Simulation summary

We ran DFT (r2SCAN) on La3Rh8Sn (R3m) and found that its average Bader charge of La is 1.40 e, its average Bader charge of Rh is -0.57 e and its average Bader charge of Sn is 0.39 e. We ran r²SCAN+rVV10 on AgBi2F12 (P-1) and found that its C11 is 34.4 GPa, its C12 is 11.1 GPa, its C13 is 16.7 GPa, its C22 is 50.2 GPa, its C23 is 20.2 GPa and its C33 is 42.4 GPa. We ran r²SCAN+rVV10 on tetragonal La4 P1 S3 (I4/mmm, no. 139) and found that its plasma energy ħω_p is 4.93 eV, its vF,rms is 7.40 ×10⁵ m/s, its figure of merit ρ0λ is 15.4 ×10⁻¹⁶ Ω m², its lowest plasma frequency ωp is 4.61 eV, its maximum Drude plasma frequency is 5.08 eV and its product of bulk resistivity and mean free path (ρ0λ) along the optimal axis is 14.5 ×10⁻¹⁶ Ω m². We ran DFT (r2SCAN) on the 99Ru Mössbauer spectrum of MnRu2 (Cm) and found that its average isomer shift relative to Ru metal is 0.03 mm/s. When BaRhIrB2 (I-4m2) is calculated with DFT (r2SCAN), the Ba 5p PDOS per atom integrated over occupied states is 6.0, the barycentre of the filled part of the Ba 5p band referenced to the Fermi energy is -13.73 eV, the Rh 4d PDOS per atom integrated over occupied states is 8.2, the barycentre of the filled part of the Rh 4d band referenced to the Fermi energy is -3.50 eV, the Ir 5d PDOS per atom integrated over occupied states is 7.9 and the barycentre of the filled part of the Ir 5d band referenced to the Fermi energy is -3.80 eV. When rhombohedral Be1 Se2 Zn1 (R3m, no. 160) is calculated with r²SCAN shifted to the HSE06 gap, the n∞ is 2.40, the electronic contribution to the dielectric constant is 5.77, the refractive index at a wavelength of 589 nm is 2.51, the optical birefringence (λ → ∞) is 0.032, the birefringence at 589 nm is 0.036 and the Abbe value is 18. When orthorhombic Cl5 Pd1 Ra1 (Immm, no. 71) is calculated with r²SCAN+rVV10, the maximum sphere-projected spin moment is 0.20 Bohr magnetons. When orthorhombic Ba1 Bi3 Zn1 (Pmn21, no. 31) is calculated with r²SCAN+rVV10, the DOS(EF) is 0.34 per eV per atom. We ran r²SCAN+rVV10 shifted to the HSE06 gap on monoclinic C3 Cl2 O3 Os1 (C2/m, no. 12) and found that its n (λ = 589 nm, E at 39° to c) is 1.92, its refractive index nb at 589 nm is 1.94 and its refractive index at 589 nm for light polarized at 24° to a is 2.02. We ran DFT (r2SCAN) on orthorhombic Al1 La4 O1 Sn1 (Cmcm, no. 63) and found that its first-neighbor distance r(La–O) is 2.46 angstrom, its first-neighbor distance r(La–Al) is 3.16 angstrom and its first-neighbor distance r(La–Sn) is 3.33 angstrom. We ran DFT (r2SCAN) on rhombohedral Bi1 Co1 S2 (R-3m, no. 166) and found that its unsigned quadrupole coupling constant (QCC) of Co is 26.1 MHz, its highest nuclear quadrupole resonance frequency of cobalt is 5.60 MHz, its zz component of the S electric-field-gradient tensor in its principal axis system is 2.90 ×10²¹ V/m², its S quadrupolar asymmetry parameter ηQ is 0.00, its unsigned quadrupole coupling constant (QCC) of S is 4.87 MHz and its highest nuclear quadrupole resonance frequency of sulfur is 2.43 MHz. We ran r²SCAN shifted to the HSE06 gap on monoclinic lanthanum dioxycarbonate (La2O2(CO3)) (C2/c, no. 15) and found that its E_onset (direct absorption, α = 1/μm) is 6.02 eV, its computed excess of the optical onset over the energy gap is 0.55 eV, its E_onset (direct absorption, α = 10/μm) is 6.53 eV, its direct optical absorption coefficient α at λ = 589 nm is 0.00 per μm and its η_max of an ideal 0.5 μm thick solar cell (direct transitions only) is 0.0 %.